Q: What does GGA-PBEsol give for Fe2 P1 Si1 Y1 (I4mm, no. 107)?
A: The DOS near EF (about ±0.2 eV) is 0.548 states/eV per atom, the shear modulus (VRH average) is 113.9 GPa, the Hill Young's modulus EH is 278.6 GPa, the C11 is 322.9 GPa, the C12 is 108.5 GPa and the C13 is 100.6 GPa.